Simulation summary

Formula; Symmetry; Theory; Shortest wavelength at which a waveguide's dispersion is anomalous [nm]
monoclinic BaTe₃O₇; P2₁/c, #14; MPB, on r2SCAN with the gap of HSE06; 689